Calculated properties

formula, symmetry, case, functional, remark, ¹⁷⁷Hf Fermi contact hyperfine interaction [MHz], ¹⁷⁷Hf anisotropic hyperfine parameter b (A∥ = a + 2b) [MHz]
ferroelectric orthorhombic HfO2, -, "point defect N_{O}, charge 0, spin 1/2, on the O site with 3 Hf at a mean 2.10 Å, about C1 symmetry, nucleus: Hf with 1 N at 2.10 Å and 6 O at 2.11 to 2.24 Å, 2.1 Å from the atom with the most spin", DD-PBE0 on HSE06 geometries, the electron may be partly the host's own; the isotropic part lacks core polarization, -24.6, 0.68
HfZrO4, Pc, "Ge on Hf's site, polar orthorhombic phase, Hf and Zr in alternate (001) planes, charge +1, spin 1/2, about C1 symmetry, nucleus: Hf with 7 O at 2.01 to 2.60 Å, 2.6 Å from the atom with the most spin", r²SCAN on HSE06 geometries, the isotropic part lacks core polarization, -7.31, 0.28